Computed values

crystal, space group, system, functional, remark, result
In1 N3 Sc2, P4/mmm, "point defect Se_N (next to 1 In and 5 Sc), 1 out of 24", DFT (PBEsol), -, energy of substitution 2.69 eV
Cd1 P2 Pb1, I-42d, -, HSEsol, -, calculated Eg 0.00 eV
P4 Si1 Sn1 Zn2, C2, -, hybrid DFT (HSE06), -, direction-averaged hole mass mh (harmonic mean) 0.266 m₀; mixing enthalpy with respect to I-42d ZnSnP₂ and I-42d ZnSiP₂ 8.489 meV atom⁻¹
Co3 Cu1 Nb2, R-3m, "point defect V_Nb (q = 0), calculated in a cell of 24 atoms", DFT (PBEsol), -, electronic density of states near the Fermi level (within about 0.4 eV) 1.310 states/eV per atom; near-EF spin polarization -1.49 %; total spin magnetic moment of the cell 0.895 μ_B; maximum site-projected spin moment 0.460 μ_B
Pd1 Sn1 U1(10-10) surface, P6₃/mmc, 17.0 Å thick film, DFT (PBEsol), -, electronic density of states near the Fermi level (within about 0.2 eV) 1.532 states/eV per atom; near-EF spin polarization 58.31 %; maximum site-projected spin moment 2.219 μ_B
Be3 Te4 Zn1, P-43m, -, DFT (r2SCAN), -, formation energy -0.48 eV per atom
KSnFBr2, P21/m, -, rVV10, -, bulk elastic modulus 19 GPa
Cd3 Se4 Te4 Zn5, R3m, "point defect Br_Se (site 2 of 4), x_Br = 25%", MS2, doubtful, total spin magnetic moment of the cell 0.371 μ_B; maximum site-projected spin moment 0.109 μ_B